First-principles data

According to HSE06, Ba1 Ca2 Hg4 (Immm) has a ΔE_f of -0.53 eV/atom.
According to RPA@r2SCAN, Pd1 S4 Sn1 (P2/m) (remark: doubtful: it includes the strain energy of another functional's geometry) has a ΔE_f of -0.45 eV/atom.